Computed values

surface-hydroxylated m-HfO2(-111) (2.3 OH_t and 2.3 OH_br per nm²), C atom (bonded to 3 H and N; one of 6 alike) of intact adsorbed HfCp(NMe2)3, coverage 0.76 per nm²
functional: PBEsol ΔSCF on r2SCAN+rVV10 geometries
remark: not checked against measurements
XPS C 1s chemical shift referenced to C bonded to 3 H and one N in gaseous tris(dimethylamido)cyclopentadienylhafnium: -0.29 eV

ordered ZnSe0.25S0.75 (P-43m, No. 215), substitutional indium on the zinc site, an ordered alloy, with the pure elements as reservoirs
functional: rev-vdW-DF2 with HSE06 band edges
remark: not checked against measurements
formation energy (EF = Eg/2): 0.80 eV
favored charge state for the Fermi level at the gap center: 1 e